First-principles data

Task: estimate the r2SCAN on r2SCAN+rVV10 geometries result for a Pca2_1 Hf<sub>0.5</sub>Zr<sub>0.5</sub>O<sub>2</sub> (100) slab in vacuum (6 cation layers) (polar axis c, Hf and Zr in alternate planes, 1×2 cell, bare, doped with 1 Sr for Hf and 1 O vacancy per 51 Å² cell, dopants in the middle layers) (remark: not checked against measurements).
Answer: doping reaction energy (reactant: rock-salt SrO, by-product: monoclinic HfO<sub>2</sub>) 1.255 eV per Sr